Calculated properties

| Compound | Case | Theory | Δμz per cell (TS − initial surface, z pointing out of the surface) [e Å] | q_Hirshfeld(reacting C, TS) [e] | q_Hirshfeld(reacting Si, TS) [e] | q_Hirshfeld(reacting Cl, TS) [e] | q_Hirshfeld(reacting H, TS) [e] | Outward supercell dipole with surface-bound products minus that of the starting surface [e Å] |
|---|---|---|---|---|---|---|---|---|
| Si(100)-(2×1), with one H on each dimer atom | etch step (*Si)2(*SiH)CH + HCl(g) → (*Si)2CH2 + *SiHCl (HCl breaking the C-Si dimer bond; C in place of the reacting Si atom), 1.18 nm² cell | r2SCAN+rVV10 | -0.45 | -0.21 | 0.22 | -0.25 | 0.02 | -0.11 |